{"formula": "TaSi2", "sg": "Cmcm", "case": "same cell size and shape as ZrSi2", "xc": "GGA-PBEsol", "frequency of the lowest Γ-point optical mode (negative values denote imaginary frequencies) [cm^-1]": 30.75}